DFT results

Q: What does PET-OMat-S (machine-learned potential) give for Ag1 Se8 W6 in R-3 (remark: without LO-TO splitting)?
A: The highest-frequency Γ mode without LO–TO splitting is 280 1/cm.

Task: estimate the SevenNet-l3i5+D3(BJ) (machine-learned potential) result for Ga2 Ge1 O6 Zn1 in R3 (remark: without LO-TO splitting).
Answer: highest-frequency Γ mode without LO–TO splitting 663 1/cm

Task: estimate the PET-OMat-S (machine-learned potential) result for Co1 Ga2 Ti1 in Cmcm (remark: without LO-TO splitting).
Answer: highest-frequency Γ mode without LO–TO splitting 279 1/cm

Q: What does AM05 give for B1 Br1 O3 Sr2 in P321 (remark: without LO-TO splitting)?
A: The highest-frequency Γ mode without LO–TO splitting is 1247 1/cm.

Task: estimate the SevenNet-0 (machine-learned potential) result for Al4 Cu1 Pt2 in R-3m (remark: without LO-TO splitting).
Answer: highest-frequency Γ mode without LO–TO splitting 277 1/cm

Task: estimate the GGA-PBEsol result for Ni4 Ti1 in R-3m (remark: without LO-TO splitting).
Answer: highest-frequency Γ mode without LO–TO splitting 298 1/cm

Q: What does SevenNet-l3i5 (machine-learned potential) give for Bi1 F1 Nb1 O7 Ta1 in Amm2 (remark: without LO-TO splitting)?
A: The highest-frequency Γ mode without LO–TO splitting is 816 1/cm.

Q: What does PET-OMat-S (machine-learned potential) give for Au1 Pd4 Y1 in F-43m (remark: without LO-TO splitting)?
A: The highest-frequency Γ mode without LO–TO splitting is 289 1/cm.

Task: estimate the PET-OMat-S (machine-learned potential) result for LiAg2TlSe2 in P-3m1 (remark: without LO-TO splitting).
Answer: highest-frequency Γ mode without LO–TO splitting 206 1/cm

Task: estimate the PET-MAD-S 1.6 (machine-learned potential) result for Al5 As3 B3 P5 in R3m (remark: without LO-TO splitting).
Answer: highest-frequency Γ mode without LO–TO splitting 702 1/cm

Q: What does GGA-PBEsol give for Co2 Cu1 Zr2 in C2/c (remark: without LO-TO splitting)?
A: The highest-frequency Γ mode without LO–TO splitting is 283 1/cm.

Q: What does PET-OMat-S (machine-learned potential) give for Al1 Mg1 Y2 in P4/mmm (remark: without LO-TO splitting)?
A: The highest-frequency Γ mode without LO–TO splitting is 231 1/cm.

Task: estimate the Stillinger-Weber (force field) result for ordered ZnSe0.2Te0.8 in I-4m2 (remark: without LO-TO splitting).
Answer: highest-frequency Γ mode without LO–TO splitting 304 1/cm

Task: estimate the MACE-MPA-0 (machine-learned potential) result for C1 Ge3 Pb2 in P3m1 (remark: without LO-TO splitting).
Answer: highest-frequency Γ mode without LO–TO splitting 451 1/cm

Task: estimate the r2SCAN+D3(BJ) result for C4H12AgN2O6 in C2/c (remark: without LO-TO splitting).
Answer: highest-frequency Γ mode without LO–TO splitting 3487 1/cm

Q: What does MACE-MPA-0 (machine-learned potential) give for TaCu6Al5 in Cmmm (remark: without LO-TO splitting)?
A: The highest-frequency Γ mode without LO–TO splitting is 368 1/cm.